Computed values

Formula	Case	Functional	Remark	Energy required to remove the S atom to a free atom, with the Fermi level at the VBM of amorphous In2O3 [eV]	Binding energy of S relative to a free S atom (positive if bound), Fermi level at midgap of amorphous In2O3 [eV]
missing O atom with S added, near the boundary of amorphous HfO2 on amorphous In2O3	a-HfO2 side of interface 1, d = 2.0 Å	DFT (r2SCAN)	one site in one model; a lower structure may be missing; not checked against measurements	5.03	3.90